Formula	System	Functional	Remark	ω$_{harm}$ (intensity-weighted mean) [1/cm]
(101)-oriented alpha-cristobalite SiO$_2$ with 4.9 Q3 Si-OH surface sites per nm²	band of the Si-O stretch of OH bonded to Si (mixed with the bend of OH bonded to Si; motion of the slab's own bonds; 5 modes per cell) at the reacting site before the step O-SiMe3* + ZrCl4 → O-ZrCl3* + SiMe3Cl (earlier: SiMe3(NMe2) binds at O-H and loses NMe2 as HNMe2), 1.6 nm² supercell	DFT (PBEsol)	such values missed their lab check in r2SCAN+rVV10	903